Computed values

| Formula | Space group | Method | Result |
|---|---|---|---|
| ErTi2Ga4 | I4/mmm | DFT-r2SCAN | largest spin moment within a sphere without 4f moments 0.74 μB |
| Tb3OsO7 | Cmcm | DFT-r2SCAN | largest spin moment within a sphere without 4f moments 1.29 μB; best other order less best altermagnet -3.0 meV per magnetic atom |
| Nd3OsO7 | Cmcm | DFT-r2SCAN | largest spin moment within a sphere without 4f moments 1.32 μB; best other order less best altermagnet -3.2 meV per magnetic atom |
| Rb2Tm2NpSe6 | C2/m | r2SCAN+rVV10 | largest spin moment within a sphere without 4f moments 3.05 μB |
| Nd2Fe2Si2C | C2/m | DFT-r2SCAN | largest spin moment within a sphere without 4f moments 1.63 μB |
| DyMnGa | P-62m | DFT-r2SCAN | largest spin moment within a sphere without 4f moments 4.00 μB |
| SmCo2In | Pmma | DFT-r2SCAN | largest spin moment within a sphere without 4f moments 1.93 μB |
| Tb2Cu(SO4)2(TeO3)2 | P-1 | r2SCAN+U | largest spin moment within a sphere without 4f moments 0.72 μB |
| Pr2Co2SiC | Immm | DFT-r2SCAN | largest spin moment within a sphere without 4f moments 0.77 μB |
| Tb5CuBi3 | P-62m | r2SCAN+rVV10 | largest spin moment within a sphere without 4f moments 0.16 μB |
| Sm3MnGaS7 | P63 | DFT-r2SCAN | largest spin moment within a sphere without 4f moments 4.20 μB; mean spin splitting in the top 1 eV of filled states 0.019 eV; mean spin splitting in the bottom 1 eV of empty states 0.021 eV; best other order less best altermagnet 0.1 meV per magnetic atom |
| pyrochlore neodymium ruthenate | - | DFT-r2SCAN | largest spin moment within a sphere without 4f moments 1.18 μB; best other order less best altermagnet -0.1 meV per magnetic atom |
| BaHo2NiO5 | Immm | r2SCAN+U | largest spin moment within a sphere without 4f moments 1.60 μB |
| SmMnSbO | P4/nmm | DFT-r2SCAN | largest spin moment within a sphere without 4f moments 4.01 μB |
| Tm2Mn12P7 | P-6 | DFT-r2SCAN | largest spin moment within a sphere without 4f moments 3.70 μB |
| Tb3Mn3Ga2Si | P-62m | DFT-r2SCAN | largest spin moment within a sphere without 4f moments 3.90 μB |